At the HSE06 on r²SCAN geometries level, a Zn atom (bonded to 4 O at 1.91 to 2.22 Å) in amorphous InGaZnO4 of low density (5.24 g/cm³) (defect-free, quenched sample 6) (remark: such values missed their lab check; a learned potential made the glass) shows a ⁶⁷Zn quadrupole coupling constant (C_Q) of 27.4 MHz.